Simulation summary

Q: What does TASK give for C10H14N4O3 (space group P-1) (P = 2 GPa)?
A: The effective mass of electrons is 1.89 mₑ.